[HSE] diamond (C), complex of substitutional O and substitutional O (O_C–O_C), in its lowest form at each charge (remark: the spin is unsure): (+/0) thermodynamic transition level above the valence band edge = 2.20 eV, pressure dependence of the (+1/0) level above EV, d(ET − EV)/dP = 11 meV/GPa, linear pressure coefficient of E_CBM − ε(+1/0) = -6 meV/GPa
[HSE] Se adsorbed on free-standing single-layer 2H-WSe₂ (remark: such values missed their lab check): (0/−) thermodynamic transition level above the valence band edge = 2.26 eV, (0/−) thermodynamic transition level below the conduction band edge = -0.19 eV, (0/-1) charge transition level relative to the vacuum level = -3.21 eV
[r²SCAN] monoclinic HfO2 (P21/c), interstitial N next to interstitial N, in its lowest form at each charge (remark: not checked against measurements): (4+/2+) thermodynamic transition level above the valence band edge = 0.16 eV, pressure dependence of the (+4/+2) level above EV, d(ET − EV)/dP = 12 meV/GPa, linear pressure coefficient of E_CBM − ε(+4/+2) = -7 meV/GPa
[DD-r2SCAN] GaInO₄Zn (No. 10), W dopant on a Ga site (W_Ga), with its cations ordered, in its lowest form at each charge (remark: not checked against measurements): (2+/+) thermodynamic transition level above the valence band edge = 3.37 eV, pressure dependence of the (+2/+1) level above EV, d(ET − EV)/dP = -15 meV/GPa, linear pressure coefficient of E_CBM − ε(+2/+1) = 38 meV/GPa
[DD-r2SCAN] zinc-blende SiGe (F-43m), vacancy of Ge next to interstitial F, an ordered alloy, net spin 2 μB at charge -1 and 1 μB at charge -2 (remark: the spin is unsure): (−/2−) thermodynamic transition level above the valence band edge = 1.00 eV, (−/2−) thermodynamic transition level below the conduction band edge = 0.09 eV
[HSE] zircon-type HfO₄Si, missing Si atom (v_Si), net spin 1 μB at charge -1 and 2 μB at charge -2, in a metastable form at charge -2 (remark: one charge is never the lowest (negative U)): (−/2−) thermodynamic transition level above the valence band edge = 6.14 eV, (−/2−) thermodynamic transition level below the conduction band edge = 1.10 eV
[HSE] complex of Mo-site vanadium and a neighboring hydrogen adatom in freestanding single-layer 2H-MoSe₂ (remark: the same atoms are lower as another defect; such values missed their lab check): (+/0) thermodynamic transition level above the valence band edge = -0.11 eV, (+/0) thermodynamic transition level below the conduction band edge = 2.08 eV, (+1/0) charge transition level relative to the vacuum level = -5.83 eV, (0/−) thermodynamic transition level above the valence band edge = 1.57 eV, (0/−) thermodynamic transition level below the conduction band edge = 0.41 eV, (0/-1) charge transition level relative to the vacuum level = -4.15 eV
[HSE] rhombohedral Bi₂Te₃, B dopant on a Te site (B_Te), on the 6c site with 3 Bi + 2 Te neighbours at a mean 3.36 Å (remark: spin-orbit coupling matters here, and is left out; this method missed its lab check): (3+/−) thermodynamic transition level above the valence band edge = 0.36 eV, (3+/−) thermodynamic transition level below the conduction band edge = 0.48 eV
[r2SCAN+rVV10 + SOC] freestanding β-phase ZrNCl monolayer with one Cl atom replaced by Zr (remark: depends on the cell's size; a carrier spreads over the cell; such values missed their lab check): (2+/+) thermodynamic transition level above the valence band edge = 1.24 eV, (2+/+) thermodynamic transition level below the conduction band edge = 0.95 eV, (+2/+1) charge transition level relative to the vacuum level = -5.70 eV
[DD-RSH-CAM] 2H-S₂W (No. 194), Bi dopant on a W site (Bi_W) (remark: not converged with the cell's size; spin-orbit coupling matters here, and is left out; a charge may not be stable; a lower state may be missing; this method missed its lab check): (−/2−) thermodynamic transition level above the valence band edge = 1.32 eV, (−/2−) thermodynamic transition level below the conduction band edge = 0.30 eV
[HSE] O interstitial in an amorphous In-Ga mixed oxide (In:Ga = 1:2 by moles of metal), at a site where it rests at charge 0 as a peroxide ion, with O bonded to Ga at 2.00 Å, In at 2.27 Å, and O bonded to Ga at 1.91 Å, Ga at 2.02 Å (remark: a learned potential made the glass; not checked against measurements, and a related check on crystals missed; one site in one model): (0/2−) thermodynamic transition level above the valence band edge = 1.84 eV
[r²SCAN] 4H-CSi (No. 186), complex of a F dopant on a C site and a P dopant on a C site (F_C–P_C), in its lowest form at each charge (remark: not checked against measurements): (2+/+) thermodynamic transition level above the valence band edge = 1.96 eV, pressure dependence of the (+2/+1) level above EV, d(ET − EV)/dP = 10 meV/GPa, linear pressure coefficient of E_CBM − ε(+2/+1) = -8 meV/GPa
[r2SCAN+rVV10] Ga substitutional at the Se site of freestanding single-layer GaSe (remark: such values missed their lab check): (0/−) thermodynamic transition level above the valence band edge = 1.31 eV, (0/−) thermodynamic transition level below the conduction band edge = 1.28 eV, (0/-1) charge transition level relative to the vacuum level = -4.78 eV
[HSE] N on O's site in amorphous In-Ga-Zn oxide (In:Ga:Zn = 2:1:1), at an O site originally bonded to Ga at 1.86 Å, Ga at 1.90 Å, In at 2.05 Å (remark: a learned potential made the glass; not checked against measurements, and a related check on crystals missed; one site in one model): (+/−) thermodynamic transition level above the valence band edge = 1.78 eV
[DD-r2SCAN] w-AlN, complex of a C dopant on a N site and a missing N atom (C_N–v_N), in its lowest form at each charge (remark: its two charges lie on unlike sites or axes; not checked against measurements): (2+/+) thermodynamic transition level above the valence band edge = 1.78 eV, pressure dependence of the (+2/+1) level above EV, d(ET − EV)/dP = -33 meV/GPa, linear pressure coefficient of E_CBM − ε(+2/+1) = 77 meV/GPa
[HISS] hexagonal GaN, Rh in an interstitial position (Rhᵢ), net spin 2 μB at charge +1 and 1 μB at charge 0 (remark: this method missed its lab check): (+/0) thermodynamic transition level above the valence band edge = 2.52 eV, (+/0) thermodynamic transition level below the conduction band edge = 1.54 eV